We ran revTPSS on Sn$_{4}$PtPd$_{3}$ (Pm, no. 6) (remark: doubtful: it includes the strain energy of another functional's geometry) and found that its energy of mixing from PdSn and PtSn in the Pnma structure is -6.863 meV/atom.